First-principles data

MACE-MPA-0 (machine-learned potential) gives HfNbTi2O8 (Pmmm) a lowest Γ-point phonon frequency excluding acoustic modes (imaginary reported as negative) of -240.3 cm^-1.
DFT (PBE) predicts that an ultrathin sheet of ordered W0.5Mo0.5S2 has a lowest Γ-point phonon frequency excluding acoustic modes (imaginary reported as negative) of 141.2 cm^-1.